DFT results

hexagonal CuPd in P-6m2
functional: PET-OMAD-S (machine-learned potential)
K0: 174 GPa

rhombohedral BiTeF in R-3m
functional: GGA-PBEsol
K0: 58 GPa

tetragonal HfGeO₄ in I4₁/amd
functional: MACE-MPA-0+D3(BJ) (machine-learned potential)
K0: 210 GPa
experimental value: HfGeO4 (I41/a): bulk modulus 242 GPa

Mo3Ni in Pm-3n
functional: GGA-PBEsol
K0: 271 GPa

trigonal Pt₂ZrS₄Te₂ in P3m1
functional: rVV10
K0: 44 GPa

rhombohedral Ti₂CuAl₃ in R-3m
functional: GGA-PBEsol
K0: 128 GPa

tetragonal YRu₂Sb₂ in I4/mmm
functional: PET-OMat-S (machine-learned potential)
K0: 114 GPa

cubic MgHfIrRh in F-43m
functional: HISS
K0: 197 GPa